Simulation summary

W solute atom at the Σ3 (112) symmetric tilt grain boundary about [11̄0] in fcc Cu, substitutional at the most open Cu site, one solute per 0.63 nm²
functional: DFT (r2SCAN)
remark: this method missed its lab check
segregation energy ΔE_seg from a bulk Cu substitutional site (negative if bound): -0.21 eV